Computed values

hybrid DFT (HSE06) gives NbPtGe in Pnma a near-Fermi-level density of states (DOS, window half-width ≈ 0.4 eV) of 0.417 states/eV per atom.